r2SCAN meta-GGA predicts that NiIrY2B2N2 [P-4m2] has a V/N of 12 Å3/atom.